formula, space group, system, theory, remark, result
boron nitride, "Fmm2, #42", uniaxial [100] strain of -1.2%, GFN1-xTB (tight binding), doubtful, reciprocal of the direction-averaged inverse hole effective mass 1.341 m0
ZnCdTe2, "P-4m2, #115", uniaxial [001] strain of +0.8%, PBEsol+D3(BJ), -, "reciprocal of the direction-averaged inverse hole effective mass 0.184 m0; strain energy 0.255 meV per atom; σ (uniaxial, tension positive) 0.269 GPa"